DFT results

PBE gives trigonal LaTiBiO$_6$ (space group P312, No. 149) a second-order elastic constant C$_{33}$ of 140.4 GPa, a second-order elastic constant C$_{44}$ of 48.45 GPa, a ν$_H$ of 0.334, a polycrystalline longitudinal sound velocity of 5.396 km/s, a polycrystalline shear wave velocity of 2.696 km/s and a θ$_D$^el of 367.8 K.
PBEsol predicts that tetragonal TaVN (space group P4/nmm, No. 129) has a second-order elastic constant C$_{33}$ of 493.6 GPa, a second-order elastic constant C$_{44}$ of 130.6 GPa, a direction-averaged Drude plasma frequency of 5.060 eV, an intraband plasma frequency ω$_p$ (E ∥ ab) of 5.791 eV, a Drude plasma energy ħω_p along the c axis of 3.122 eV and a direction-averaged resistivity scaling figure of merit (ρ$_{0λ}$) of 11.19 10⁻¹⁶ Ω m².
PBE+D3(BJ) predicts that trigonal InGa$_3$TeSe$_3$ (space group P3m1, No. 156) has a second-order elastic constant C$_{33}$ of 34.46 GPa and a second-order elastic constant C$_{44}$ of 10.60 GPa.
PBE gives rhombohedral LiCuIBr (space group R3m, No. 160) a second-order elastic constant C$_{33}$ of 44.47 GPa and a second-order elastic constant C$_{44}$ of 6.07 GPa.
r2SCAN+rVV10 gives In4TeSe2S (space group P3m1) a second-order elastic constant C$_{33}$ of 32.03 GPa, a second-order elastic constant C$_{44}$ of 9.69 GPa and a ν$_H$ of 0.267.
PBE+D3(BJ) predicts that trigonal Ag$_2$CoGeO$_4$ (space group P$\bar{3}$m1, No. 164) has a second-order elastic constant C$_{33}$ of 52.52 GPa and a second-order elastic constant C$_{44}$ of 3.13 GPa.
PBE predicts that trigonal InScN$_2$ (space group P3m1, No. 156) has a second-order elastic constant C$_{33}$ of 162.7 GPa, a second-order elastic constant C$_{44}$ of 47.17 GPa, a ν$_H$ of 0.335, a polycrystalline longitudinal sound velocity of 6.165 km/s, a polycrystalline shear wave velocity of 3.072 km/s and a θ$_D$^el of 413.4 K.
optB88-vdW gives HfO2 (space group P42/nmc) a second-order elastic constant C$_{33}$ of 292.1 GPa, a second-order elastic constant C$_{44}$ of 1.16 GPa and a ν$_H$ of 0.397. Experimentally, HfO2 (phase not stated) has a Poisson's ratio of 0.2.
PBE gives Li2CdSiTe4 (space group I-4) a second-order elastic constant C$_{33}$ of 35.49 GPa and a second-order elastic constant C$_{44}$ of 15.60 GPa.
GFN1-xTB (tight binding) gives r-BN a second-order elastic constant C$_{33}$ of 10.36 GPa, a second-order elastic constant C$_{44}$ of 0.55 GPa and a ν$_H$ of 0.240. When BN (cubic, F-43m) is measured, the Poisson's ratio is 0.12.
PBEsol predicts that rhombohedral MgZnSe$_2$ (space group R3m, No. 160) has a second-order elastic constant C$_{33}$ of 97.31 GPa, a second-order elastic constant C$_{44}$ of 15.92 GPa and a directionally averaged hole effective mass (harmonic mean) of 0.300 m₀.
r²SCAN predicts that KSnSb (space group P63mc) has a second-order elastic constant C$_{33}$ of 33.72 GPa, a second-order elastic constant C$_{44}$ of 14.51 GPa, a ν$_H$ of 0.242, a polycrystalline longitudinal sound velocity of 3.239 km/s, a polycrystalline shear wave velocity of 1.891 km/s and a θ$_D$^el of 187.6 K.
PBE+D3(BJ) gives trigonal ZrSSe (space group P3m1, No. 156) a second-order elastic constant C$_{33}$ of 42.49 GPa and a second-order elastic constant C$_{44}$ of 7.72 GPa.
PBE gives trigonal TiSiC$_2$ (space group P3m1, No. 156) a second-order elastic constant C$_{33}$ of 326.8 GPa, a second-order elastic constant C$_{44}$ of 45.57 GPa, a ν$_H$ of 0.313, a polycrystalline longitudinal sound velocity of 9.000 km/s, a polycrystalline shear wave velocity of 4.697 km/s and a θ$_D$^el of 686.6 K.
rVV10 predicts that WMoTe4 (space group P-6m2) has a second-order elastic constant C$_{33}$ of 50.39 GPa, a second-order elastic constant C$_{44}$ of 16.00 GPa and a ν$_H$ of 0.225.
PBEsol gives rhombohedral CdZnSe$_2$ (space group R3m, No. 160) a second-order elastic constant C$_{33}$ of 102.6 GPa, a second-order elastic constant C$_{44}$ of 17.59 GPa, a ν$_H$ of 0.341, a polycrystalline longitudinal sound velocity of 3.900 km/s, a polycrystalline shear wave velocity of 1.914 km/s and a θ$_D$^el of 218.2 K.